HSE06@PBE run on hafnium oxide (HfO2), (001)-oriented film, thickness t ≈ 13 Å finished: calculated Eg^dir = 5.542 eV
r2SCAN run on cadmium tin telluride (CdSn2Te3) (P-3m1), neutral Te_{Cd} defect, 24-atom supercell (remark: doubtful) finished: near-Fermi-level density of states (DOS, window half-width ≈ 0.4 eV) = 0.311 states/eV per atom
PBEsol run on InGa2Al3As6 (Cm) finished: lattice parameter a = 7.040 Å, cell parameter along the b axis = 12.19 Å, c-axis lattice parameter = 7.048 Å, density = 4.572 g cm⁻³, ⟨dNN⟩ = 2.469 Å, β angle of the conventional unit cell = 109.5 degrees
PBE+D3 run on ordered GaAs0.4Sb0.6 (Cm), Si_{Sb} defect (site 2 of 3), 1 of 9 replaced finished: calculated highest occupied to lowest unoccupied eigenvalue gap = 0.000 eV